ordered Al0.25Ga0.75O (space group C2)
functional: r2SCAN+D4
volume: 13.1 Å³ per atom

Ta5Fe (space group P4/mmm)
functional: r2SCAN+rVV10
volume: 16.7 Å³ per atom

BeZn2Se3 (space group P3m1)
functional: SevenNet-l3i5 (machine-learned potential)
volume: 21.6 Å³ per atom

La2Zn2I (space group P-6m2)
functional: MACE-MPA-0 (machine-learned potential)
volume: 29.1 Å³ per atom